When AlHI on Al-terminated NiAl(100) is calculated with rev-vdW-DF2 (remark: some starts fell apart, so it may be short-lived), the shortest adsorbate-surface Al-Al bond length is 2.68 angstrom, the minimum adsorbate–surface H–Al distance is 1.70 angstrom, the Al–H bond length in the adsorbate is 1.79 angstrom and the Al–I bond length in the adsorbate is 2.52 angstrom.